- amorphous-like RuO2 layer on Ru(0001) with 3.8 surface OH per nm² (modelling Ru's native oxide), reaction [C4H9S]* + Ru(tmm)(CO)3 → [C4H9S]Ru(tmm)(CO)2* + CO (Ru(tmm)(CO)3 = tricarbonyl(trimethylenemethane)ruthenium) at a full inhibitor layer of butanethiol (bound by BuSH + OH* → C4H9S* + H2O; 3.8 per nm²), less one molecule per cell,, 1.57 nm² periodic slab model: r²SCAN+rVV10 (remark: an unconfirmed saddle; one patch of a glass that a learned potential made; the reference layer relaxed to a lower form) TS bond length of the reacting Ru–S pair 3.34 Å, TS bond length of the reacting Ru–C pair 2.93 Å